Simulation summary

We ran r2SCAN+rVV10 on C14H16N2O6 (P21/c) and found that its electrons per atom (filled shells, C 2p) is 2.6, its band centre from the valence band top (filled shells, C 2p) is -4.89 eV, its electrons per atom (filled shells, H 1s) is 0.7, its band centre from the valence band top (filled shells, H 1s) is -5.36 eV, its electrons per atom (filled shells, O 2p) is 4.5 and its band centre from the valence band top (filled shells, O 2p) is -3.06 eV.

We ran r²SCAN on CaPtGa3 intermetallic (I4mm) and found that its field gradient Vzz (Ca) is 2.21 ×10²¹ V/m², its field gradient's asymmetry (Ca) is 0.00, its quadrupole coupling size (Ca) is 2.18 MHz and its highest NQR line (Ca) is 0.468 MHz.

We ran r²SCAN on the radium iridium oxide Ra3IrO6 (C2/m) and found that its formation energy is -2.11 eV/atom.

We ran r²SCAN on Hf2Ni2Al intermetallic (P4/mbm) and found that its volume is 15.8 Å³/atom.

We ran HSE06 on the yttrium gold sulfide YAuS2 (Pnma) and found that its theoretical least direct gap is 3.04 eV, its theoretical band gap with spin-orbit coupling is 2.97 eV and its theoretical least direct gap with spin-orbit coupling is 2.97 eV.

When La2Pt4InSn intermetallic (P-3m1) is calculated with r²SCAN, the formation energy is -1.01 eV/atom.

When La2Pt4AgAl3 intermetallic (P-4m2) is calculated with r²SCAN, the formation energy is -1.04 eV/atom.

We ran HSE06 on MgCr2O6 (Amm2) and found that its theoretical least direct gap is 3.93 eV.

When YV2Ga4 intermetallic (I4/mmm) is calculated with r²SCAN, the electrons per atom (filled shells, Y 4d) is 2.3, the band centre from the Fermi level (filled shells, Y 4d) is -2.70 eV, the electrons per atom (filled shells, V 3d) is 3.9, the band centre from the Fermi level (filled shells, V 3d) is -1.59 eV, the electrons per atom (filled shells, Ga 4s) is 1.0 and the band centre from the Fermi level (filled shells, Ga 4s) is -7.07 eV.

When the potassium actinium neptunium sulfide K4Ac3NpS8 (R-3m) is calculated with r2SCAN+rVV10, the electron effective mass is 0.61 m_e.

We ran r²SCAN on Y5RuCu4 intermetallic (P4/mmm) and found that its elastic constant (C11) is 142 GPa, its elastic constant (C12) is 52.1 GPa, its elastic constant (C13) is 52.9 GPa, its elastic constant (C33) is 132 GPa, its elastic constant (C44) is 37.8 GPa and its elastic constant (C66) is 33.6 GPa.

When Sr3Au4Bi2 intermetallic (C2/m) is calculated with r2SCAN+rVV10, the mean Bader basin volume (Sr) is 19.6 Å³, the mean Bader basin volume (Au) is 30.0 Å³ and the mean Bader basin volume (Bi) is 35.4 Å³.

We ran HSE06 on the barium copper ruthenium oxide Ba10CuRu4O20 (I4/m) and found that its theoretical band gap is 0.15 eV.

We ran r²SCAN on NdFe4Al8 (I4/mmm) (remark: 4f moments left out) and found that its log moment slope with log volume is 1.71 and its hydrostatic bulk modulus is 111 GPa.

When C14H9ClN2O2 (P2_1) is calculated with r2SCAN+rVV10, the electrons per atom (filled shells, C 2p) is 2.7, the band centre from the valence band top (filled shells, C 2p) is -4.90 eV, the electrons per atom (filled shells, H 1s) is 0.7, the band centre from the valence band top (filled shells, H 1s) is -5.87 eV, the electrons per atom (filled shells, O 2p) is 4.4 and the band centre from the valence band top (filled shells, O 2p) is -5.37 eV.

When NiPt2Sn4 intermetallic (C2/m) is calculated with r²SCAN, the interband ε2 (3 eV) is 17 and the interband ε2 (5 eV) is 6.5.

We ran r²SCAN on CuZn2Ga intermetallic (P4/mmm) and found that its interband ε2 (3 eV) is 17 and its interband ε2 (5 eV) is 3.8.

When Hf3CuBi (C2/m) is calculated with r²SCAN, the colour CIELAB (L*) is 76, the colour CIELAB (a*) is 2, the colour CIELAB (b*) is 3 and the colour CIELAB (C*) is 3.

We ran r²SCAN on Pd2PtZn8 intermetallic (C2/m) and found that its width of hyperbolic range is 0.00 eV and its mean interband ε2 from 800 to 2500 nm is 27.

When Na6Co(SO4)4·4H2O (P-1) is calculated with r2SCAN+U, the other spins edge below the valence band top is 0.05 eV and the other spins edge above the conduction band bottom is 1.47 eV.

When the neodymium zinc germanide Nd2Zn15Ge2 (R-3m) is calculated with r²SCAN, the reflectance (450 nm) is 67 %, the reflectance (550 nm) is 62 %, the reflectance (633 nm) is 60 % and the reflectance (650 nm) is 61 %.

We ran r²SCAN on Si2(CN2)N2 (Aea2) and found that its electron density of states mass is 2.2 m_e, its effective density of conduction states at 300 K is 7.9e+19 per cm³, its distance to the next conduction band is 0.19 eV, its hole mass is 3.2 m_e, its hole density of states mass is 5.4 m_e and its effective density of valence states at 300 K is 3.1e+20 per cm³.

We ran r2SCAN+rVV10 shifted to the HSE06 gap on KRuH2Br8 (C2/m) and found that its refractive index at 589 nm (along b) is 0.99, its refractive index at 589 nm (nearly perpendicular to the bc plane) is 1.33 and its refractive index at 589 nm (at 3° from c) is 2.35.

We ran r²SCAN on Hg3CrO4S2 (P2_1/c) and found that its field gradient Vzz (Cr) is -1.32 ×10²¹ V/m², its field gradient's asymmetry (Cr) is 0.36, its quadrupole coupling size (Cr) is 4.78 MHz and its highest NQR line (Cr) is 2.44 MHz.

When Ca2Mg3Au2 intermetallic (C2/m) is calculated with r²SCAN, the nearest neighbours (Mg–Au) is 2.77 Å and the nearest neighbours (Ca–Au) is 3.13 Å.

We ran r2SCAN+rVV10 on DyNpPo4 (Imm2) and found that its sizes of spin moments without 4f moments (with spin-orbit coupling, Np) is 3.55 μB and its net spin moment without 4f moments (with spin-orbit coupling) is 3.57 μB per formula unit.

We ran r²SCAN on the barium silver silicide BaAgSi2 (Cmcm) and found that its interband ε2 (3 eV) is 13 and its interband ε2 (5 eV) is 8.0.

When C36H29N3O8 (P1) is calculated with r2SCAN+rVV10, the electrons per atom (filled shells, N 2p) is 3.4 and the band centre from the valence band top (filled shells, N 2p) is -4.46 eV.

We ran r²SCAN on ordered Ba0.5Sr0.5CuSF (P4mm) and found that its hydrostatic bulk modulus is 70.1 GPa.

When Ti2NbCu2Zn2 intermetallic (C2/m) is calculated with r²SCAN, the mean Bader basin volume (Ti) is 11.2 Å³, the mean Bader basin volume (Nb) is 17.6 Å³, the mean Bader basin volume (Cu) is 15.1 Å³ and the mean Bader basin volume (Zn) is 15.8 Å³.

We ran r²SCAN on Sc5Co2 intermetallic (C2/c) and found that its electrons per atom (filled shells, Sc 3d) is 1.9, its band centre from the Fermi level (filled shells, Sc 3d) is -1.46 eV, its electrons per atom (filled shells, Co 3d) is 8.0 and its band centre from the Fermi level (filled shells, Co 3d) is -1.71 eV.

When BaN2F (Pmmn) is calculated with r²SCAN, the interband ε2 (3 eV) is 0.02 and the interband ε2 (5 eV) is 0.80.